According to DSH, B3N2P (I-4m2, tetragonal) (at p = 6 GPa) has a calculated E_gap of 2.28 eV.

According to PET-OMat-S (machine-learned potential), In6P2AsSb3 (P3m1, trigonal) (remark: without LO-TO splitting) has a highest phonon wavenumber at q = 0 (without LO–TO splitting) of 286 cm⁻¹.

According to DFT-LDA, Sn3Si4C3 (R3m, rhombohedral) has a density of states within about 0.2 eV of the Fermi energy of 0.200 states/eV per atom.

At the BEEF-vdW level, CsCu3S2 (C2/m, monoclinic) shows a formation enthalpy of -0.51 eV/atom.

According to SCAN+rVV10, YPd (Cmcm, orthorhombic) has a formation enthalpy of -1.01 eV/atom. Experiment gives YPd (phase not stated) a formation enthalpy of -0.984 eV/atom (298 K, high temperature calorimetry).

According to HSE, Y4Se3STe2 (C2, monoclinic) has a max. Γ phonon freq. (computed cell) of 264.0 cm⁻¹ and an excess enthalpy over a mechanical mixture of Immm Y2Se2Te and Immm Y2S2Te of 4.195 meV/atom.

According to CHGNet 0.3.0 (machine-learned potential), double perovskite NaLa2TaO6 (-1.6% equibiaxial strain in (010)) has an average volume per atom of 14.0 A^3/atom.

At the HISS level, Sn6SiO8 (F-43m, cubic) (at p = 2.5 GPa) shows a calculated E_g (direct) of 2.583 eV.